rhombohedral Nb2W3Al (#166); DFT-PBEsol; second-order elastic constant C33: 384.9 GPa; second-order elastic constant C44: 87.75 GPa; unscreened plasma energy in the basal plane: 4.319 eV; direction-averaged ρλ: 13.19 10⁻¹⁶ Ω m²; ρλ figure of merit for basal-plane transport: 12.65 10⁻¹⁶ Ω m²; ρ0λ along c: 14.39 10⁻¹⁶ Ω m²
hexagonal LaIrNi (#187); DFT-PBEsol; second-order elastic constant C33: 153.0 GPa; second-order elastic constant C44: 33.86 GPa; unscreened plasma energy averaged over polarisation directions: 1.672 eV; unscreened plasma energy in the basal plane: 1.509 eV; c-axis Drude plasma frequency: 1.958 eV; direction-averaged ρλ: 52.93 10⁻¹⁶ Ω m²
Ti4S3Se3Te2 (P3m1); r²SCAN+rVV10; second-order elastic constant C33: 38.14 GPa; second-order elastic constant C44: 7.79 GPa; Hill-averaged Poisson ratio: 0.259
tetragonal ScTiAg8 (#83); DFT-PBEsol; second-order elastic constant C33: 153.2 GPa; second-order elastic constant C44: 76.48 GPa; Hill-averaged Poisson ratio: 0.326; vL (polycrystal): 4.426 km/s; isotropic aggregate VS: 2.249 km/s; elastic-constant Debye temperature TD: 293.4 K
tetragonal LiAgIn2Se4 (#82); DFT-PBEsol; second-order elastic constant C33: 53.40 GPa; second-order elastic constant C44: 19.70 GPa; highest Gamma-point phonon wavenumber of the calculated cell: 333.6 cm^-1; Hill-averaged Poisson ratio: 0.351; vL (polycrystal): 3.392 km/s; isotropic aggregate VS: 1.625 km/s
tetragonal LaRuCoB2 (#119); DFT-HSE06; second-order elastic constant C33: 199.8 GPa; second-order elastic constant C44: 32.84 GPa; Hill-averaged Poisson ratio: 0.274; vL (polycrystal): 5.505 km/s; isotropic aggregate VS: 3.073 km/s; elastic-constant Debye temperature TD: 417.8 K
tetragonal YPt5As (#123); DFT-PBEsol; second-order elastic constant C33: 296.6 GPa; second-order elastic constant C44: 62.47 GPa; Hill-averaged Poisson ratio: 0.349; vL (polycrystal): 4.224 km/s; isotropic aggregate VS: 2.033 km/s; elastic-constant Debye temperature TD: 266.3 K
rhombohedral Nb2WAl3 (#166); DFT-PBEsol; second-order elastic constant C33: 318.1 GPa; second-order elastic constant C44: 112.2 GPa; unscreened plasma energy averaged over polarisation directions: 3.787 eV; unscreened plasma energy in the basal plane: 3.505 eV; c-axis Drude plasma frequency: 4.294 eV; direction-averaged ρλ: 14.04 10⁻¹⁶ Ω m²